DFT results

PET-OMat-S (machine-learned potential) run on HfIrGe [P63mc, No. 186] finished: formation energy = -0.76 eV/atom
WC run on Ba2Pd2SeS3 [Pm] finished: formation energy = -1.34 eV/atom
vdW-DF-cx run on YNi2SiP [I4mm] finished: lowest optical phonon at the zone centre (negative if imaginary) = 167.5 cm⁻¹
HSE06 run on MgAu7Al2(110) surface [I4/mmm, No. 139], 4.3-Å-thick slab finished: work function = 4.46 eV
LDA run on Ga2AlP2As [Fmmm] finished: density of states within about 0.4 eV of the Fermi level = 0.441 states/eV per atom
r²SCAN run on PdSe (palladium monoselenide) [R3m, No. 160], (11-20) facet, 5.3-Å-thick slab finished: mean distance to the nearest neighbour = 2.515 Å, distance between the film's outermost nuclei = 3.745 Å, shortest distance between two atoms = 2.503 Å
r²SCAN run on YAlNb2O8 [C2, No. 5] (remark: doubtful) finished: hole mass (harmonic mean over directions) = 2.566 m_e
HSE06 run on W3Mo3Cr2N8 [P3m1, No. 156], Mo-site Sn (SnMo) (site 2 of 3), Sn doping level: 16.7% finished: density of states within about 0.4 eV of the Fermi level = 0.305 states/eV per atom
r2SCAN+D3(BJ) run on Sn2PtS6 [C2/m, No. 12], two-dimensional (2D) nanosheet, layer count 1 finished: cleavage energy = 0.31 J/m2
HSE06 run on Mg3RhPd2Ga3 [P-62m, No. 189], Mg-site Ca (CaMg), site fraction 1/9 finished: substitution energy = -0.03 eV
HSE06 run on CoPt3Ni3, (010) slab, roughly 7 angstroms thick, using the ordered phase's crystallographic axes finished: theoretical band gap = 0.00 eV
PBEsol run on Hf3Ti2N5 [I4/mmm, No. 139], neutral H in an interstitial position (H_i), 50-atom simulation cell, with respect to the elemental phases finished: formation energy = 1.68 eV